Calculated properties

Q: What does PBEsol ΔSCF on r2SCAN+rVV10 geometries give for a surface Ti atom (bonded to 5 N, and to C of the adsorbate; 0.1 Å above the adsorbate-free surface's top heavy atom) beside the adsorbed product of the step GaMe3 → GaMe2* + Me* on clean TiN(100) surface (areal coverage of 0.86 per square nanometer) (remark: its lab check passed, but had no case like this; the program warned about the relaxation's electronic state; its calibration, in a metal, may not carry over; the product may have lower forms)?
A: The Ti 2p3/2 BE (vs. E<sub>F</sub>, one-point calibration to experiment) is 455.03 eV.

Q: What does PBEsol ΔSCF on r2SCAN+rVV10 geometries give for a surface Ti atom (bonded to 8 Si, and to I of the adsorbate; level with the adsorbate-free surface's top heavy atom; one of 4 alike) beside reacted SiI4 (split into Si (on Si and Ti) and 4 × I (on Ti)) on clean C54-TiSi<sub>2</sub>(001) (areal coverage of 0.64 per square nanometer) (remark: its lab check passed, but had no case like this; the thin slab distorts; the surface is metastable, as it has a lower form; its calibration, in a metal, may not carry over; other products may be lower)?
A: The Ti 2p3/2 BE (vs. E<sub>F</sub>, one-point calibration to experiment) is 453.99 eV.

Q: What does r2SCAN ΔSCF give for a Ti atom (bonded to 5 N at 2.05 to 2.13 Å and 1 O at 2.14 Å; bonded to the added O; 2.1 Å into the electrode from the electrode's outer plane) at interstitial O (2.3 Å into the electrode from the electrode's outer plane) in a stack of TiN(001)/monoclinic HfO<sub>2</sub>(010)/TiN(001) capacitor (remark: atoms' shifts narrowly missed their lab check; one small model of the interface; the stack has a lower, rebuilt form; includes a wider rearrangement of the stack; atoms move off their sites)?
A: The Fermi-level-referenced Ti 2p3/2 binding energy (calibrated with one measured line) is 454.99 eV and the Ti 2p binding energy shift with respect to the average peak position within the electrode without the defect is -0.10 eV.

Task: estimate the r2SCAN ΔSCF on r2SCAN+rVV10 geometries result for a surface Ti atom (bonded to 6 O; 1.5 Å below the adsorbate-free surface's top heavy atom) beside intact adsorbed BuPO3H2 on hydroxylated anatase TiO<sub>2</sub>(001) surface (4.7 terminal OH/nm²) (areal coverage of 0.78 per square nanometer) (remark: its lab check passed, but had no case like this; the real surface's full reconstruction is left out; its calibration, in a metal, may not carry over; less sure for a transition metal in a compound).
Answer: binding energy E<sub>b</sub> of the titanium 2p3/2 level with respect to the vacuum level of the surface without adsorbates (calibrated to one measured line) 463.06 eV